First-principles data

an AbA/BcB/CaC/AbA/CaC/AbA-stacked 6-layer WSe$_2$ (stacking written from the bottom layer up, anion sites capitalized) was studied in r²SCAN+rVV10 (remark: not checked against measurements), where its ΔV (electrostatic potential averaged over atomic sites, layer 2 − layer 1, counted from the bottom) equals -40.1 mV, its interlayer charge transfer (electrons moving from layer 1 up to layer 2) equals 1.34 ×10¹² cm⁻², its ΔV (electrostatic potential averaged over atomic sites, layer 3 − layer 2, counted from the bottom) equals -48.7 mV, its interlayer charge transfer (electrons moving from layer 2 up to layer 3) equals 1.45 ×10¹² cm⁻², its ΔV (electrostatic potential averaged over atomic sites, layer 4 − layer 3, counted from the bottom) equals -47.7 mV and its interlayer charge transfer (electrons moving from layer 3 up to layer 4) equals 1.47 ×10¹² cm⁻².
6-layer MoS$_2$ with AbA BcB CaC AbA CaC BcB stacking (stacking written from the bottom layer up, anion sites capitalized) was studied in rev-vdW-DF2 (remark: not checked against measurements), where its ΔV (electrostatic potential averaged over atomic sites, layer 2 − layer 1, counted from the bottom) equals -53.1 mV, its ΔV (electrostatic potential averaged over atomic sites, layer 3 − layer 2, counted from the bottom) equals -63.3 mV, its ΔV (electrostatic potential averaged over atomic sites, layer 4 − layer 3, counted from the bottom) equals -61.6 mV, its ΔV (electrostatic potential averaged over atomic sites, layer 5 − layer 4, counted from the bottom) equals 61.5 mV and its ΔV (electrostatic potential averaged over atomic sites, layer 6 − layer 5, counted from the bottom) equals 53.1 mV.
an AbbA-BccB-CaaC-BccB-stacked 4-layer GaS (stacking written from the bottom layer up, anion sites capitalized) was studied in HSE06 on r²SCAN+rVV10 geometries (remark: not checked against measurements), where its ΔV (electrostatic potential averaged over atomic sites, layer 2 − layer 1, counted from the bottom) equals 0.2 mV, its ΔV (electrostatic potential averaged over atomic sites, layer 3 − layer 2, counted from the bottom) equals -7.0 mV and its ΔV (electrostatic potential averaged over atomic sites, layer 4 − layer 3, counted from the bottom) equals -0.1 mV.
Within optB86b-vdW, 6-layer WS$_2$ with AbA BcB CaC AbA CaC BcB stacking (stacking written from the bottom layer up, anion sites capitalized) (remark: not checked against measurements) is found to have a ΔV (electrostatic potential averaged over atomic sites, layer 2 − layer 1, counted from the bottom) of -49.6 mV, a ΔV (electrostatic potential averaged over atomic sites, layer 3 − layer 2, counted from the bottom) of -57.6 mV, a ΔV (electrostatic potential averaged over atomic sites, layer 4 − layer 3, counted from the bottom) of -56.8 mV, a ΔV (electrostatic potential averaged over atomic sites, layer 5 − layer 4, counted from the bottom) of 56.7 mV and a ΔV (electrostatic potential averaged over atomic sites, layer 6 − layer 5, counted from the bottom) of 49.6 mV.
a 5-layer stack of InSe in AbbA BccB CaaC BccB CaaC stacking (stacking written from the bottom layer up, anion sites capitalized) was studied in HSE06 on r²SCAN+rVV10 geometries (remark: not checked against measurements), where its ΔV (electrostatic potential averaged over atomic sites, layer 2 − layer 1, counted from the bottom) equals 14.0 mV, its ΔV (electrostatic potential averaged over atomic sites, layer 3 − layer 2, counted from the bottom) equals 1.1 mV, its ΔV (electrostatic potential averaged over atomic sites, layer 4 − layer 3, counted from the bottom) equals -0.1 mV and its ΔV (electrostatic potential averaged over atomic sites, layer 5 − layer 4, counted from the bottom) equals -13.7 mV.